{"formula": "ZnCa₃O₄", "sg": "R3̄c", "xc": "TASK", "calculated TASK lowest direct band gap minus fundamental band gap [eV]": 0.00}
{"formula": "Sc₂SeO₆", "sg": "P2₁2₁2₁", "xc": "r²SCAN", "high-frequency dielectric constant ε∞ (r2SCAN)": 4.23}
{"formula": "Cd₂RhTh", "sg": "Cmcm", "case": "(0 0 1) face", "xc": "r²SCAN", "specific surface energy [J/m²]": 1.20}
{"formula": "SnNi₂Mg", "sg": "Fm3̄m", "xc": "r²SCAN", "G-modulus [GPa]": 55, "modulus of elasticity in tension [GPa]": 145}
{"formula": "ordered AgInTe₀.₅S₁.₅", "sg": "C2", "case": "(1 1 0) face", "xc": "r2SCAN+rVV10", "specific surface energy [J/m²]": 0.49}
{"formula": "ordered Mg₀.₂₅Hg₀.₇₅S", "sg": "P4̄3m", "xc": "r2SCAN+rVV10", "crystal density [g/cm^3]": 6.32, "formation energy with respect to competing phases [meV/atom]": 54, "E_coh [eV atom⁻¹]": 2.60}
{"formula": "ordered Ga₀.₅Al₀.₅Sb", "sg": "I4̄2d", "xc": "r2SCAN's bands fitted to HSE06's (with spin-orbit coupling)", "band-gap energy of the bands employed, from HSE06 with spin-orbit coupling (SOC) [eV]": 1.23}
{"formula": "L12-ordered AgCu₃", "xc": "r²SCAN", "incompressibility [GPa]": 143}
{"formula": "KB₆ (potassium hexaboride)", "sg": "Pm3̄m", "xc": "r²SCAN", "crystal density [g/cm^3]": 2.31, "formation energy with respect to competing phases [meV/atom]": -9, "DOS at the Fermi level [per eV per atom]": 0.17, "measured": "density 2.29 g/cm³ (CaB6 type, cubic, liquid displacement)"}
{"formula": "AgBSe₂", "sg": "I4̄2d", "xc": "r2SCANh", "remark": "without LO-TO splitting", "highest optical phonon frequency at Γ [cm-1]": 592}
{"formula": "ordered AgGaSe₀.₅S₁.₅", "sg": "C2", "xc": "PBEsol, with HSE06's band energies", "hole momentum relaxation time [fs]": 25, "μh (best axis, full matrix elements) [cm² V⁻¹ s⁻¹]": 90, "p-type Seebeck coefficient magnitude predicted by that model for 10¹⁸ carriers/cm³ [uV/K]": 450, "hole DOS effective mass from the HSE06 band structure [mₑ]": 0.95, "electron weighted mobility μw (mobility × DOS mass^(3/2)) [cm² V⁻¹ s⁻¹]": 44, "hole mobility weighted by the density-of-states effective mass to the power 3/2 [cm² V⁻¹ s⁻¹]": 51}
{"formula": "GaAl2P3", "sg": "Cc", "xc": "r2SCAN+rVV10", "lattice contribution to the thermal conductivity at room temperature, maximized over direction (Boltzmann equation, r2SCAN functional) [W/(m K)]": 40.12}